Compound & Space group & System & Theory & Remark & Result & experiment \\
\hline
Al$_{0.67}$Sc$_{0.33}$N in the NaCl (B1) structure containing 8.33% indium on the metal sites & - & stress-free, one quasi-random Al28Sc16In4N48 cell & DFT-LDA & not checked against measurements & lattice constant a 4.231 Å & - \\
polar orthorhombic (Pca21) ZrO2 with Y on 6.25% of the cation sites and compensating vacancies on 1.56% of the O sites & - & stress-free, one quasi-random Zr30Y2O63 cell & r2SCAN+rVV10 & - & lattice constant a 5.281 Å; lattice constant b 5.076 Å; lattice constant c 5.111 Å & - \\
Sc-substituted AlN in the zinc blende structure, with a Sc cation site fraction of 12.5% & - & stress-free, one quasi-random Al42Sc6N48 cell & r2SCAN meta-GGA & - & lattice constant a 4.433 Å & - \\
hexagonal CaPt$_{5}$ intermetallic & P6/mmm & - & DFT (PBEsol) & - & lattice constant a 5.3171 Å; lattice constant c 4.3698 Å & a = 5.322, c = 4.368 Å (Cu5Ca type) \\
wurtzite-type AlN & - & (0001) film at +2% biaxial strain & DFT (PBEsol) & not checked against measurements & lattice constant a 3.175 Å; lattice constant c 4.919 Å & - \\
Pca2₁ Hf$_{0.5}$Zr$_{0.5}$O$_{2}$ with 12.5% Gd on cation sites, compensated by vacancies on 3.12% of O sites & - & stress-free, one quasi-random Hf14Zr14Gd4O62 cell & r2SCAN meta-GGA & not checked against measurements & lattice constant a 5.285 Å; lattice constant b 5.098 Å; lattice constant c 5.150 Å & - \\
layered hexagonal GaN co-doped with 16.7 cat% Be and 16.7 cat% Sn, held flat & - & stress-free, one quasi-random Ga32Be8Sn8N48 cell & r2SCAN+rVV10 & not checked against measurements & lattice constant a 3.270 Å; lattice constant c 4.878 Å & - \\
w-GaN:In with In at 4.17% of cation sites & - & stress-free, one quasi-random Ga46In2N48 cell & DFT (PBEsol) & not checked against measurements & lattice constant a 3.197 Å; lattice constant c 5.208 Å & - \\
layered hexagonal GaN co-doped with 4.17 cat% Mg and 4.17 cat% Zr, held flat & - & stress-free, one quasi-random Ga44Mg2Zr2N48 cell & DFT (PBEsol) & not checked against measurements & lattice constant a 3.337 Å; lattice constant c 4.695 Å & - \\
sphalerite-structure GaN:(Sr,Zr) with 16.7 at.% Sr and 16.7 at.% Zr relative to all cations & - & stress-free, one quasi-random Ga32Sr8Zr8N48 cell & DFT-LDA & not checked against measurements & lattice constant a 4.691 Å & - \\
wurtzite AlN co-doped with Ca (8.33% of cation sites) and Si (8.33% of cation sites) & - & (0001) film at 0% biaxial strain, one quasi-random Al40Ca4Si4N48 cell & r2SCAN meta-GGA & not checked against measurements & lattice constant a 3.145 Å; lattice constant c 5.041 Å & - \\
gadolinium- and scandium-doped Pca2_1 ZrO$_{2}$ with the two dopants on 3.12% and 3.12% of the cation sites respectively and 1.56% of the O sites vacant for charge compensation & - & stress-free, one quasi-random Zr30GdScO63 cell & HSE06 hybrid DFT & not checked against measurements & lattice constant a 5.271 Å; lattice constant b 5.070 Å; lattice constant c 5.106 Å & - \\
perovskite NdScO3 & - & stress-free, space group Pnma, pseudocubic axes a ≤ b ≤ c & DFT (PBEsol) & - & lattice constant a 3.985 Å; lattice constant b 4.000 Å; lattice constant c 4.000 Å; volume per formula unit 63.71 Å³ & - \\
w-Zn$_{0.67}$Mg$_{0.33}$O:Sr with Sr at 8.33% of cation sites & - & stress-free, one quasi-random Zn28Mg16Sr4O48 cell & r2SCAN meta-GGA & not checked against measurements & lattice constant a 3.311 Å; lattice constant c 5.217 Å & - \\
perovskite CaHfO3 & - & stress-free, space group Pnma, pseudocubic axes a ≤ b ≤ c & DFT-LDA & this method missed its lab check & lattice constant a 3.931 Å; lattice constant b 3.942 Å; lattice constant c 3.942 Å; volume per formula unit 61.05 Å³ & - \\
Pca2₁ Hf$_{0.5}$Zr$_{0.5}$O$_{2}$ with 6.25% Gd on cation sites, compensated by vacancies on 1.56% of O sites & - & stress-free, one quasi-random Hf15Zr15Gd2O63 cell & DFT-LDA & not checked against measurements & lattice constant a 5.213 Å; lattice constant b 5.015 Å; lattice constant c 5.045 Å & - \\
h-BN-like GaN with 8.33% Lu substitution on the cation sublattice, layers constrained to be planar & - & clamped to the wurtzite phase's (0001) plane at +1% biaxial strain, one quasi-random Ga44Lu4N48 cell & r2SCAN meta-GGA & not checked against measurements & lattice constant a 3.261 Å; lattice constant c 5.011 Å & - \\
wurtzite AlN co-doped with Zn (16.7% of cation sites) and Ti (16.7% of cation sites) & - & (0001) film at +2% biaxial strain, one quasi-random Al32Zn8Ti8N48 cell & DFT (PBEsol) & not checked against measurements & lattice constant a 3.232 Å; lattice constant c 4.934 Å & - \\
Ca-doped AlN in the planar-constrained layered hexagonal phase (18.8% cation substitution, compensating vacancies at 6.25% of N sites) & - & stress-free, one quasi-random Al39Ca9N45 cell & DFT (PBEsol) & not checked against measurements & lattice constant a 3.393 Å; lattice constant c 4.370 Å & - \\
L12 ScIr3 & Pm-3m & - & DFT (PBEsol) & - & lattice constant a 3.896 Å & - \\
fcc Ag$_{0.75}$Zn$_{0.25}$ with random site occupancy & - & - & r2SCAN meta-GGA & - & lattice constant a 4.041 Å; mean Ag-Ag bond length 2.883 Å; mean Ag-Zn bond length 2.821 Å; mean Zn-Zn bond length 2.869 Å & - \\
h-BN-like AlN with 16.7% B substitution on the cation sublattice, layers constrained to be planar & - & clamped to the wurtzite phase's (0001) plane at -2% biaxial strain, one quasi-random Al40B8N48 cell & DFT (PBEsol) & not checked against measurements & lattice constant a 2.964 Å; lattice constant c 5.064 Å & - \\
TiO$_{2}$ in the rutile structure & - & (100) film strained 50% of the way to the lattice of SnO2, space group Pnn2, the ideal rutile cell's axes & DFT-LDA & not checked against measurements & lattice constant a 4.403 Å; lattice constant b 4.638 Å; lattice constant c 3.055 Å; volume per formula unit 31.20 Å³ & - \\
sphalerite-structure AlN:(Zn,Ti) with 8.33 at.% Zn and 8.33 at.% Ti relative to all cations & - & stress-free, one quasi-random Al40Zn4Ti4N48 cell & r2SCAN+rVV10 & not checked against measurements & lattice constant a 4.401 Å & - \\
Ga$_{0.75}$Sc$_{0.25}$N in the NaCl (B1) structure containing 16.7% lutetium on the metal sites & - & stress-free, one quasi-random Ga28Sc12Lu8N48 cell & DFT-LDA & not checked against measurements & lattice constant a 4.351 Å & - \\
Pca2₁ HfO$_{2}$ with 6.25% Er on cation sites, compensated by vacancies on 1.56% of O sites & - & (111) film at 0% biaxial strain, one quasi-random Hf30Er2O63 cell & r2SCAN meta-GGA & not checked against measurements & lattice constant a 5.255 Å; lattice constant b 5.046 Å; lattice constant c 5.093 Å & - \\
Pca2₁ HfO$_{2}$ with 3.12% Mg on cation sites, compensated by vacancies on 1.56% of O sites & - & (001) film at -3% biaxial strain, one quasi-random Hf31MgO63 cell & DFT-LDA & not checked against measurements & lattice constant a 5.019 Å; lattice constant b 4.826 Å; lattice constant c 5.118 Å & - \\
perovskite compound BaTiO$_{3}$ & - & (110) film at 0% biaxial strain, space group R3m, pseudocubic axes a ≤ b & r2SCAN+rVV10 & not checked against measurements & lattice constant a 4.008 Å; lattice constant b 4.008 Å; lattice constant c 4.006 Å; volume per formula unit 64.36 Å³; mean bond angle at the anions that join octahedra 172.2 degrees; largest deviation of a cell angle from 90° 0.2 degrees & - \\
Mo & Im-3m & - & RPBE & - & lattice constant a 3.175 Å & a = 3.147 Å (powder, 298 K, X-ray diffraction) \\
rutile-phase TiO$_{2}$ containing 1 Mg in place of Ti and 1 vacant O site per 8 formula units & - & lowest arrangement found, (101) film clamped to the lattice of IrO2, space group P1, the ideal rutile cell's axes & DFT (PBEsol) & not checked against measurements; for one orientation of the dopants & lattice constant a 4.640 Å; lattice constant b 4.473 Å; lattice constant c 2.989 Å; volume per formula unit 31.00 Å³; largest deviation of a cell angle from 90° 1.5 degrees & - \\
wurtzite AlN co-doped with Mg (25% of cation sites) and Zr (25% of cation sites) & - & stress-free, one quasi-random Al24Mg12Zr12N48 cell & DFT (PBEsol) & not checked against measurements & lattice constant a 3.342 Å; lattice constant c 4.968 Å & - \\
w-ZnO:Mg with Mg at 66.7% of cation sites & - & (0001) film at -2% biaxial strain, one quasi-random Mg32Zn16O48 cell & DFT-LDA & not checked against measurements & lattice constant a 3.164 Å; lattice constant c 5.177 Å & - \\